Calculated properties

FeAl [Pm-3m], in shear on (112) along [-1-11], other stresses relaxed | r²SCAN (remark: a lower, probably false magnetic state was set aside; run without spin, though a magnetic state lies lower at the highest stress; past the first instability in r2SCAN) | shortest Fe-Fe distance (among the unstrained crystal's neighbours, at the highest stress): 2.67 Å | longest Fe-Fe distance (among the unstrained crystal's neighbours, at the highest stress): 3.29 Å | shortest Al-Al distance (among the unstrained crystal's neighbours, at the highest stress): 2.67 Å | longest Al-Al distance (among the unstrained crystal's neighbours, at the highest stress): 3.29 Å | shortest Fe-Al distance (among the unstrained crystal's neighbours, at the highest stress): 2.44 Å | longest Fe-Al distance (among the unstrained crystal's neighbours, at the highest stress): 2.56 Å